r2SCAN meta-GGA run on Nb3Rh2Pt (P4/mmm) finished: formation energy from the elements = -0.54 eV atom⁻¹
r2SCAN shifted to the HSE06 gap run on CdGeIrO6 (P-31c) finished: theoretical absorption onset energy minus bandgap = 0.10 eV, optical absorption edge at 10 μm⁻¹ (direct transitions only) = 2.02 eV, α at 589 nm (direct transitions only) = 19 per μm, theoretical maximum power conversion efficiency of a 0.5 μm thick solar cell from direct absorption = 26.3 %
r2SCAN meta-GGA run on Sn₄Ni₂Co (R3̄m, no. 166) finished: magnetic moment per atom = 0.00 Bohr magnetons per atom
r2SCAN shifted to the HSE06 gap run on MoPr₂B₂O₉ (P1̄, no. 2) (remark: 4f levels left out) finished: optical absorption edge at 1 μm⁻¹ (direct transitions only) = 4.94 eV, theoretical absorption onset energy minus bandgap = 0.20 eV, optical absorption edge at 10 μm⁻¹ (direct transitions only) = 5.62 eV, α at 589 nm (direct transitions only) = 0.00 per μm, theoretical maximum power conversion efficiency of a 0.5 μm thick solar cell from direct absorption = 0.0 %
r2SCAN+rVV10 run on Ba2SrTe3 (Immm) finished: first-neighbor distance r(Sr–Te) = 3.37 Å, first-neighbor distance r(Ba–Te) = 3.46 Å
r2SCAN+U run on AgZnCrF6 (P-31c) finished: energy separation between the spin-up and spin-down valence band maxima = 0.11 eV, fully spin-polarised energy range at the bottom of the conduction band = 0.09 eV
r2SCAN meta-GGA run on Ru₂KO₈ (C2/m, no. 12) finished: absolute value of eQV_zz/h at the ruthenium nucleus = 30.0 MHz, highest Ru NQR frequency = 8.87 MHz
r2SCAN meta-GGA run on Ag₃MgCa₃ (C2/m, no. 12) finished: density of states at the Fermi level = 0.52 per eV per atom